crystal	case	functional	remark	quadrupole coupling C_Q of ¹⁷O [MHz]
amorphous InGaZnO4 cooled from the melt at 3 K/ps	O atom (bonded to 1 In, 1 Ga and 1 Zn; 2.95 Å from the defect) at interstitial H (charge -1; as H on metal; nearest metals Zn at 1.6 Å, Zn at 1.8 Å, Ga at 2.8 Å, Ga at 3.0 Å and In at 3.1 Å)	LAK on r2SCAN geometries	such values missed their lab check; a learned potential made the glass; usually not the lowest form at this charge	2.99